First-principles data

| Crystal | Symmetry | Functional | Result |
|---|---|---|---|
| Y2PdSn4 | Amm2 | DFT (r2SCAN) | absorption cross section per unit volume of a small sphere in water from 400 to 700 nm 14 μm²/μm³; absorption cross section per unit volume of a small sphere in water from 700 to 1350 nm 4.9 μm²/μm³ |
| VW2Se2S4 | P3m1 | r2SCAN+rVV10 | bandgap pressure coefficient αP -61.3 meV/GPa; computed bandgap volume deformation potential αV 2.13 eV; logarithmic volume derivative of the magnetic moment 0.42; K 34.8 GPa |